Calculated properties

| Compound | Case | Theory | Remark | Result |
|---|---|---|---|---|
| HfCl4 adsorbed on the hydroxylated (1-102) surface of α-Al2O3 carrying 4.1 terminal and 4.1 bridging OH per nm² | molecular adsorption, coverage 0.82 nm⁻² | rev-vdW-DF2//r2SCAN+rVV10 | not checked against measurements; a bond of the surface opens | energy of adsorption, negative when adsorption is favorable -2.82 eV |
| NiCl2⁻ formation through loss of neutral PH3 in DEA to gaseous NiCl2(PH3) | - | ωB97M-V//ωB97X-D3(BJ) | not checked against measurements | thermodynamic energy threshold E_thr at 0 K -2.19 eV |